| Formula | Space group | Case | Theory | Remark | Result |
|---|---|---|---|---|---|
| otherwise clean Si(001)-2×1 with rebonded SB steps | - | reaction H* + H* → H2(g) (recombinative desorption) at the two atoms of the upper terrace's last dimer (Si-H and Si-H), 4.73 nm² cell | rev-vdW-DF2//r²SCAN+rVV10 | not checked against measurements; other bonds change too; the steps were kept buckled, though a level form with spins is lower in some methods | ΔE_rxn (separated products) 1.73 eV; E_des of the gaseous product 0.06 eV |
| clean (0001) surface of ruthenium | - | reaction Hf(NMe2)4 → C8H23HfN4* + H* (by C-H scission; Hf(NMe2)4 = tetrakis(dimethylamido)hafnium) at a full inhibitor layer of pivalic acid (bound by tBuCOOH → C5H9O2* + ½ H2; 3.8 per nm²), lateral cell area 1.57 nm², under 10 Pa of gas | transition-state theory on r²SCAN+rVV10 | not checked against measurements; with estimated vibrations | activation energy for reaction out of the adsorbed state from the Arrhenius equation at 250 °C 1.23 eV; log10(A / s⁻¹) for the reaction from the adsorbed state at 250 °C 8.6; lg(k/s⁻¹) for the reaction starting from the adsorbed state, 250 °C -3.3; log10(k_rev/s⁻¹) at 250 °C 8.3; log10 γ (γ = reaction probability per collision) at 250 °C -16.9 |
| amorphous multicomponent oxide with In, Ga and Zn cations in a mole ratio of 5:1:3 | - | O atom (of a hydroxyl; neighbours Ga at 1.96 Å (which has 4 O), In at 2.27 Å (6 O), In at 2.30 Å (6 O); H at 1.001 Å; 1.0 Å from the defect) at interstitial H (charge +1; as a hydroxyl; nearest metals Zn at 2.4 Å, In at 2.6 Å, Ga at 2.6 Å, In at 2.8 Å and In at 3.1 Å) | r²SCAN with a full core hole | such values missed their lab check; a learned potential made the glass | shift in the O K-edge absorption threshold with respect to the same atom without the defect 1.78 eV; defect-induced shift of the same atom's O K-edge absorption centroid 1.23 eV |
| gas-phase dissociative ionization e⁻ + Me2NNH2 → CH3NNH2⁺ + CH3 + 2 e⁻ | - | parent molecule: 1,1-dimethylhydrazine | ωB97M-V//ωB97X-D3(BJ) | - | 0 K thermochemical limit for the reaction 9.67 eV |
| copper (111) surface, bare before adsorption, with 4.6 × 10¹⁴ I atoms/cm² adsorbed | - | 0.66 nm² supercell | RPBE//r²SCAN+rVV10 | r2SCAN+rVV10 missed its lab check on level shifts | surface work function 4.46 eV; shift in work function (ΔΦ) caused by the surface modification -0.20 eV |
| silanol-terminated SiO2 (α-cristobalite, (101) face) with 4.9 single ≡Si–OH sites per nm² | - | Al atom (in C12H31AlN3; bonded to 3 N, and to O of the surface) of reacted Al(NEt2)3 (turned into C12H31AlN3 (with H from the slab, on O)), surface coverage 0.61 nm⁻² | r²SCAN ΔSCF on r²SCAN+rVV10 geometries | not checked against measurements; other products may be lower | core-level Al 2p3/2 binding-energy shift (relative to Al bonded to 3 N in gaseous Al(NEt2)3) 0.63 eV; initial-state part of the Al 2p3/2 shift (relative to Al bonded to 3 N in gaseous Al(NEt2)3) 1.08 eV; final-state (screening) part of the Al 2p3/2 shift (relative to Al bonded to 3 N in gaseous Al(NEt2)3) -0.45 eV |
| C11b MoGe2 | - | cell and coordinates from the r²SCAN meta-GGA | r²SCAN + Boltzmann transport with a constant mean free path | this method missed its lab check; the mean Hall coefficient's sign depends on the scattering that is assumed; the bands' parts of the mean Hall coefficient nearly cancel, so unequal scattering could change even its sign | weak-field ordinary Hall coefficient at 295 K with the magnetic field along the a axis -23.8 ×10⁻¹⁰ m³/C; 295 K low-field ordinary Hall coefficient (B along c, electrons negative, holes positive) 41.2 ×10⁻¹⁰ m³/C; low-field ordinary Hall constant at 295 K, averaged over field directions (positive if hole-like) -2.12 ×10⁻¹⁰ m³/C |
| amorphous In-Zn oxide (In:Zn = 1:3) | - | O atom (bonded to 2 In and 2 Zn; 2.69 Å from the defect) at interstitial H (charge -1; as a hydroxyl; nearest metals In at 2.3 Å, Zn at 2.4 Å, Zn at 2.6 Å, In at 2.7 Å and Zn at 2.7 Å) | r2SCAN meta-GGA | not checked against measurements; a learned potential made the glass; it may ionize in a larger cell; metals trap two of the electrons, and in HSE06 such forms are almost never as stable as charge +1; without the cell's charged background, about 0.2 eV higher per unit of positive charge; with the core hole its sign may differ | O 1s XPS binding energy shift (initial-state approximation) referenced to the mean of all O sites in the defect-free film 0.34 eV; O 1s binding energy shift without final-state effects, relative to the same atom in the absence of the defect 0.26 eV |
| H_i defect in amorphous In-Ga-Zn oxide, cation ratio In:Ga:Zn = 2:1:2 | - | charge state q = -1, hydroxyl with r(O–Zn) = 2.00, 2.05, 2.06 Å and r(H···O) = 2.5 Å to the next O | r2SCAN meta-GGA | a learned potential made the glass; this method's wavenumbers just missed their lab check | harmonic O-H stretching frequency 3398 cm⁻¹; interatomic distance of the O–H bond 0.980 angstrom; net atomic charge of H from Bader analysis 0.53 e |
| m-ZrO2 | - | substitutional osmium on the zirconium site (OsZr), net magnetization 3 μB (q = +1), 2 μB (q = 0) | HISS | - | mass-weighted lattice relaxation ΔQ between the +1 and 0 charge states 1.41 amu^½ Å; maximum atomic displacement between charge states +1 and 0 0.13 angstrom |
| aqueous species Fe(NCS)(H2O)5²⁺ | - | octahedral, sextet, ligand bound by 1 N; ligand, in any protonation state: thiocyanate | ωB97M-V/SMD//B3LYP-D4 with no outer waters | - | ligand N–Fe Wiberg bond order 0.53; minimum Fe–water Wiberg bond order 0.20; highest Wiberg bond index (WBI) between Fe and a coordinated water molecule 0.23 |
| gas-phase dissociative electron attachment e⁻ + Hf(NMe2)2(OEt) → Hf(NMe2)2⁻ + OEt | - | - | B2GP-PLYP-D3(BJ)//ωB97X-D3(BJ) | not checked against measurements; a structure keeps a stray imaginary mode | 0 K thermochemical limit for the reaction 5.06 eV |
| CuAl2 | I4/mcm | free-standing 1.84 nm thick (110) film, 17 atomic layers, both faces Al-terminated and cut 1.35 Å above the next Al layer, with 4.9 O atoms/nm² adsorbed in an ordered layer on the top face | r2SCAN meta-GGA | - | adsorption height of O relative to the highest film atom -0.020 angstrom; shortest O(ads)–Al interatomic distance 1.79 angstrom |
| splitting of the Si–N linkage of Si(NH2)3-N(SiH3)2 (a molecular model of silicon nitride) by a pair of HF molecules in aqueous media | - | with 3 extra water molecules treated explicitly, 1 mol L⁻¹ preassembled etchant, via an associative pathway | LC-ωPBE-D3(BJ)/SMD//B3LYP-D4 | this method missed its lab check; the change with temperature is unreliable; probably overstates the barrier, as another protonated group would leave first; another path, with a much lower barrier, may be taken instead; ωB97M-V's Si-N barriers are far below those from measured etch rates | log₁₀(k_TST/s⁻¹) per bond (80 °C, [preassociated etchant] = 1 M) 1.6 |
| Si-O bond breaking by aqueous HF/HCl etchant in the Si(OSiH3)2(CH3)-OSiH3 cluster model of low-k carbon-doped oxide | - | with 3 extra water molecules treated explicitly, 1 mol L⁻¹ preassembled etchant, via an associative pathway | ωB97M-V/SMD//B3LYP-D4 | this method missed its lab check | gas-phase electronic component of the free-energy barrier at 25 °C -3.8 kJ mol⁻¹; continuum solvation contribution to the Gibbs energy of activation at 25 °C 8.9 kJ mol⁻¹; contribution of the zero-point energy change to the free energy of activation at 25 °C 12.0 kJ mol⁻¹; ΔH_therm contribution to ΔG‡(25 °C) -1.3 kJ mol⁻¹; entropic contribution (−TΔS‡) to the Gibbs free energy of activation at 25 °C 59.5 kJ mol⁻¹ |
| reaction WF6(g) + 3/2 SiH3CH3(g) → W(s) + 3/2 SiF4(g) + 9/4 H2(g) + 3/2 CH3(g) | - | - | rev-vdW-DF2 | this method missed its lab check, putting depositions too far uphill | ΔE_elec of reaction -1.64 eV; Gibbs reaction energy at 200 °C, all gases at 1 bar each -3.44 eV; Gibbs reaction energy at 300 °C, all gases at 1 bar each -3.77 eV; Gibbs reaction energy at 400 °C, all gases at 1 bar each -4.10 eV |
| hydroxylated w-ZnO(0001) with a bridging OH coverage of 5.6 nm⁻² | - | O atom (in C2H5O3Zn; bonded to O and C) of the adsorbed product of the step O-ZnEt* + O3 → O-Zn(CH2CH2-OOOH)* (earlier: ZnEt2 binds at O-H and loses Et as C2H6), surface coverage 0.92 nm⁻² | r²SCAN on r²SCAN+rVV10 geometries | the slab has an unscreened polarization field; the product may have lower forms; less sure, as electrons probably drifted into a level that the hole pulls down | final-state Bader charge of O, including the core-hole charge -0.33 e; Bader electron gain ΔN of the adsorbate in response to core ionization (overestimates the transferred charge) 0.32 |
| 3-layer stack of InSe in AbbA CaaC AbbA stacking | - | site order bottom to top, uppercase = anion, symmetric double-gate doping, T_el = 300 K, fixed ions, ΔV = V_vac(top) − V_vac(bottom), each extrapolated to the midplane of the outermost atoms | rev-vdW-DF2 with spin-orbit coupling | the same calculation in r2SCAN+rVV10 missed its lab check | potential step ΔV at 3×10¹³ cm⁻² electron doping 0.0 mV |
| gas-phase reaction SiEtF3 → SiF3 + Et | - | - | a collision-limit estimate on ωB97M(2)//PBE0-D3(BJ) | not checked against measurements | maximum possible log10 k∞ at 200 °C, k∞ in s⁻¹ -25.8; maximum possible log10 k∞ at 300 °C, k∞ in s⁻¹ -17.9; maximum possible log10 k∞ at 400 °C, k∞ in s⁻¹ -12.3 |
| Nb | Im-3m | off-center Ar on Nb's site | RPBE + defect scattering theory | - | Δρ_0/c in the dilute limit 6.45 μΩ cm per at.% |
| amorphous Al2O3 film between (110)-oriented molybdenum electrodes | - | Mo atom (bonded to 2 O at 2.11 to 2.19 Å and 7 Mo at 2.68 to 3.18 Å; in the electrode's outer plane) in a stack | r2SCAN meta-GGA | one small model of the interface; the stack has a lower, rebuilt form | Bader charge on Mo in the ground state 0.47 e |
| gaseous OSiMe3⁺ | - | singlet, rearranged, cation of: trimethylsiloxyl radical | ωB97X-D3(BJ) | - | Si Hirshfeld charge 0.74 e; O Hirshfeld charge -0.22 e |
| H2O adsorbed on hydroxylated m-HfO2(-111), 2.3 terminal + 2.3 bridging OH nm⁻² | - | coverage 0.76 × 10¹⁴ cm⁻², molecular state | RPA@PBEsol//r²SCAN+rVV10 | not checked against measurements | E_ads (negative for stable adsorption) -1.24 eV |
| the gas-phase dissociation HfI3⁺ → HfI2⁺ + I | - | - | ωB97M-V//ωB97X-D3(BJ) | not checked against measurements; includes a large, rough spin-orbit shift | energy of dissociation at 0 K 3.50 eV |
| electron-impact ion-pair formation of Mn⁺ and S⁻ from gas-phase MnS | - | - | B2GP-PLYP-D3(BJ)//ωB97X-D3(BJ) | not checked against measurements | 0 K thermochemical limit for the reaction 8.02 eV |
| w-GaN with 12.5% Hf and 4.17% compensating vacancies on the cation sublattice | - | zero stress, single Ga40Hf6N48 SQS, monodomain state | DFT (PBEsol) | not checked against measurements | e33 1.30 C/m2; e31 -0.37 C/m2; e15 -0.25 C/m2; piezoelectric stress constant e31,f of a clamped thin film -0.83 C/m2 |
| a-SiO2/a-InGaZnO4 stack | - | interstitial H (charge +1; 6.0 Å into the amorphous InGaZnO4 from the interface; nearest its centre are H at 0.0 Å, O at 1.0 Å and O at 1.9 Å) in a stack | PBEsol on HSE06 geometries | atoms' shifts narrowly missed their lab check; one small model of the interface | defect-induced initial-state O 1s CLS of a single atom at 3.1 Å from the centre of the defect 0.31 eV; change in O 1s binding energy on introducing the defect (initial-state model, single atom, lower in value of 2 kinds of site 3.5 Å from the defect centre) 0.15 eV; defect-induced O 1s XPS binding energy shift in the initial-state approximation for the one atom of the higher-valued of 2 types located 3.5 Å from the center of the defect 0.38 eV; defect-induced initial-state Zn 2p CLS of a single atom at 3.5 Å from the centre of the defect 0.20 eV |
| •Ga≡N3 defect near the SiO2/GaN(1-100) interface | - | 0.7 Å into the GaN from interface 2, total charge 0, reaction: Ga• + H2 → Ga-H + H | LC-ωPBE | one path at one site in one model; not checked against measurements | energy of the reaction-path starting point relative to the neutral dangling bond and H2 at infinite separation 0.13 eV; energy of the final state with respect to the neutral dangling bond plus free H2 1.16 eV; reaction energy from isolated reactants to isolated products 1.05 eV |
| CH2C(O)CHC(CH2)O* → CH2C(O)CHC(CH)O* + H* on Rh(111) precovered with 6.0 CO/nm² | - | supercell area of 1.01 nm² | rev-vdW-DF2 | not checked against measurements | energy change of the surface reaction, each species adsorbed on its own 0.62 eV |
| Si–C bond-breaking reaction of Si(OH)3-CH2SiH3 (a cluster modeling SiC or SiCO) with F⁻ in water | - | microsolvated by 3 extra waters, 1 mol/L etchant, associative route | DLPNO-CCSD(T)/CBS//B3LYP-D4 plus ωB97M-V/SMD solvation | this method missed its lab check | G(reactant complex) − G(separated reactants) at 25 °C 17.8 kJ mol⁻¹; relative Gibbs energy of the intermediate adduct (25 °C, separated reactants taken as zero) 43.3 kJ mol⁻¹; Gibbs energy at 25 °C of the second transition state, where the Si–C bond is cleaved and hydrogen is transferred, referenced to infinitely separated reactants 136.8 kJ mol⁻¹; ΔG of the product complex vs. separated reactants (25 °C) -53.6 kJ mol⁻¹ |
| bare Mo(110) | - | Mo(CO)6 adsorbed on a full inhibitor layer of trimethoxy(propyl)silane (bound by Si(nPr)(OMe)3 → SiC5H13O2* + CH2O* + ½ H2; 2.0 per nm²), less one molecule per cell,, 1.54 nm² cell, gas at 10 Pa | transition-state theory on r²SCAN+rVV10 | not checked against measurements; the adsorbed molecule has taken so much charge that it has all but reacted; the inhibitors move aside, over an unknown barrier; with estimated vibrations | log10 of the equilibrium fractional coverage of the molecular (non-dissociated) precursor state at 250 °C, ignoring its reactions 0.0 |
| loss of one H atom from adsorbed CH2OH to the surface, forming HCHO* and H*, on Si-terminated WSi2(112) in the tetragonal phase | - | - | RPBE//rev-vdW-DF2 | - | E_a from the adsorbed reactant 1.02 eV |